First-principles data

We ran derived from G0W0 with the Wannier-Mott model (from r2SCAN) on NaZn<sub>2</sub>InSe<sub>4</sub> (R-3m, No. 166) and found that its calculated absolute offset of the optical energy gap from 2.5 eV is 0.27 eV.